With DFT (r2SCAN), we obtain for amorphous Sn79Zn21 oxide (remark: a learned potential made the glass) a static dielectric constant of 13.7.